DFT results

| compound | case | theory | adiabatic ionization energy [eV] |
|---|---|---|---|
| gaseous AlFCl2 | name: dichlorofluoroaluminium | r2SCAN-D4//ωB97X-D3(BJ) | 11.39 |